Simulation summary

Cs<sub>3</sub>Rb<sub>2</sub>CuBi<sub>2</sub> intermetallic (R-3m, no. 166) by PET-OMat-S (machine-learned potential) => bulk modulus B 11 GPa
AgInSTe (Cc, no. 9) by DFT-PBEsol => bulk modulus B 52 GPa
zirconium gold germanide (ZrAuGe<sub>2</sub>) (P4/nmm, no. 129) by DFT-PBEsol => bulk modulus B 130 GPa
Fe4Si5Ge3 (C2) by DFT-PBEsol => bulk modulus B 143 GPa
CaMgAg5 (I-4m2) by DFT-PBEsol => bulk modulus B 77 GPa
PtPdTe<sub>2</sub>Se<sub>2</sub> (P2<sub>1</sub>/c, no. 14) by DFT-PBEsol => bulk modulus B 108 GPa
Li2BaSiSTe3 (Cm) by DFT-PBEsol => bulk modulus B 29 GPa
YH2Cl (P6/mmm) by DFT-PBEsol => bulk modulus B 59 GPa
Ag<sub>2</sub>ZnSiTe<sub>4</sub> (I-4, no. 82) by DFT-PBEsol => bulk modulus B 51 GPa
SrCa<sub>2</sub>Au intermetallic (Pnma, no. 62) by PET-MAD-S 1.6 (machine-learned potential) => bulk modulus B 23 GPa
NbNi4Ag (F-43m) by DFT (LDA) => bulk modulus B 241 GPa
FeRhCoGa (F-43m) by SevenNet-0 (machine-learned potential) => bulk modulus B 201 GPa